DFT results

DFT (PBEsol) gives gallium-site germanium (Ge_Ga) in Fe₃Ga₂ (R3̄m) (site fraction 1/14) a ΔE_sub of 0.1 eV.

DFT (PBEsol) gives yttrium-site molybdenum (Mo_Y) in pyrochlore Y₂V₂O₇ (site fraction 1/8) a ΔE_sub of 6.5 eV.

HSE06 hybrid DFT predicts that calcium-site hafnium (Hf_Ca) in orthorhombic CaZrO₃ (Pnma) (site fraction 1/8) (remark: doubtful: it includes the strain energy of another functional's geometry) has a ΔE_sub of 4.0 eV.

HSE06 hybrid DFT gives carbon-site nitrogen (N_C) in TiTaAlC (P6̄m2) (site fraction 1/8) a ΔE_sub of -1.0 eV.

DFT-LDA gives aluminum-site cadmium (Cd_Al) (site 2 of 4) in Al₂TeSe (P3m1) (site fraction 1/16) (remark: doubtful: it includes the strain energy of another functional's geometry) a ΔE_sub of 0.8 eV.

DFT-LDA gives tin-site gold (Au_Sn) in LiNbO3-type ZnSnO₃ (R3c) (site fraction 1/8) (remark: doubtful: it includes the strain energy of another functional's geometry) a ΔE_sub of 6.6 eV.

r2SCAN meta-GGA predicts that Ni substituting for Si in MgSiO3 post-perovskite (Cmcm) (1 in 6) (remark: doubtful: two programs disagree under PBEsol) has a ΔE_sub of 5.9 eV.

MACE-MPA-0 (machine-learned potential) gives nickel-site aluminum (Al_Ni) in epsilon-Ni₃N (site fraction 1/18) a ΔE_sub of -1.2 eV.

r2SCAN+SOC predicts that Ta substituting for Zr (7-fold site) in Zr5Ge4 (P63/mcm) (1 in 20) (remark: doubtful: it includes the strain energy of another functional's geometry) has a ΔE_sub of 1.2 eV.

DFT (PBEsol) gives scandium-site bismuth (Bi_Sc) (12-fold site) in Sc₃AsTe (P2₁/m) (site fraction 1/18) a ΔE_sub of 0.6 eV.

DFT (PBEsol) gives zirconium-site hafnium (Hf_Zr) (3-fold site) in Zr₃C₂Sn MAX phase (site fraction 1/18) a ΔE_sub of 0.0 eV.

AM05 gives P substituting for C in TiNb3CN3 (Pm-3m) (1 in 4) (remark: doubtful: it includes the strain energy of another functional's geometry) a ΔE_sub of 2.2 eV.

r2SCAN+SOC predicts that indium-site cadmium (Cd_In) in AgInHfS₄ (Imma) (site fraction 1/4) has a ΔE_sub of 1.1 eV.

rev-vdW-DF2 predicts that Br substituting for Te in 1T-SiTe2 (P-3m1) (1 in 18) has a ΔE_sub of -1.1 eV.

WC gives Cu substituting for Mn in MnAu4Al2 (I4/mmm) (1 in 4) (remark: doubtful: it includes the strain energy of another functional's geometry) a ΔE_sub of 0.0 eV.

BEEF-vdW gives gallium-site germanium (Ge_Ga) in Heusler FeCo₂Ga (site fraction 1/8) (remark: doubtful: it includes the strain energy of another functional's geometry) a ΔE_sub of 0.1 eV.

DFT-LDA gives Cd substituting for B in LiBC (P63/mmc) (1 in 18) (remark: doubtful: it includes the strain energy of another functional's geometry) a ΔE_sub of 8.1 eV.

r2SCAN meta-GGA gives boron-site fluorine (F_B) in TiB (Pnma) (site fraction 1/16) a ΔE_sub of -0.5 eV.

TM predicts that tin-site germanium (Ge_Sn) in Mg₃RuPd₂Sn₃ (P6̄2m) (site fraction 1/9) (remark: doubtful: it includes the strain energy of another functional's geometry) has a ΔE_sub of 0.1 eV.

MACE-MPA-0 (machine-learned potential) predicts that iridium-site vanadium in Nb₃Ir (Pm3̄n) (site fraction 1/8) has a ΔE_sub of 2.0 eV.

r2SCAN meta-GGA predicts that tin-site niobium (Nb_Sn) in rock-salt SnTe (site fraction 1/16) has a ΔE_sub of 0.9 eV.

r2SCAN meta-GGA gives Cu substituting for Au (next to 10 Au and 2 Sn) in Au5Sn (R32) (1 in 20) a ΔE_sub of 0.1 eV.

BEEF-vdW predicts that Zn substituting for Au (site 2 of 4) in Pt2PdAu9 (P4/mmm) (1 in 18) (remark: doubtful: it includes the strain energy of another functional's geometry) has a ΔE_sub of -1.0 eV.

MS0 gives magnesium-site indium (In_Mg) in MgZnSn₂As₄ (I4̄) (site fraction 1/5) (remark: doubtful: it includes the strain energy of another functional's geometry) a ΔE_sub of 1.3 eV.